Computed values

* Na2PdO2 (space group Immm), sulfur atom occupying an oxygen lattice site (SO), in the growth that favours it most: r2SCAN with HSE06 band edges energy of defect formation with the Fermi level at the gap centre 3.05 eV
* BiCoSeO6 (space group P-31c), (0001) slab, terminated by a half layer of Bi, with 3 O beneath: r2SCAN+U calculated Eg,surf 2.09 eV